{"formula": "AlIrTa2O8", "sg": "Cmm2", "xc": "PBE0", "net moment [μB/atom]": 0.0}
{"formula": "YSeF(010) surface", "sg": "Cmcm", "xc": "r2SCAN", "ionization energy [eV]": 5.4}
{"formula": "Ti2Ir2PtZn", "sg": "C2/m", "case": "(100) surface", "xc": "r2SCAN", "surface energy [J/m2]": 2.2}
{"formula": "Bi2MgTe4", "sg": "C2/m", "xc": "r²SCANh", "calculated least direct gap [eV]": 1.74, "density [g/cm³]": 6.58, "energy above competing phases [meV/atom]": 26}
{"formula": "LuSnF7(010) surface", "sg": "P21/c", "xc": "r2SCAN", "surface energy [J/m2]": 0.8}
{"formula": "MgZnP4", "sg": "P21/c", "xc": "r2SCAN", "shear modulus [GPa]": 33, "Young's modulus [GPa]": 85}
{"formula": "GdAg7GaV7F48", "sg": "Cm", "xc": "r2SCAN", "volume [Å³/atom]": 15}
{"formula": "NbO2", "sg": "I41/amd", "xc": "r2SCAN", "density [g/cm³]": 5.85, "energy above competing phases [meV/atom]": 72, "cohesive energy [eV/atom]": 6.76, "states at Fermi level [per eV per atom]": 0.24, "lab value": "NbO2 (I41/a): density = 5.9 g/cm³ (single crystal, 293 K); NbO2 (tetragonal, I41/a): cohesive energy = 6.9272 eV per atom (0 K)"}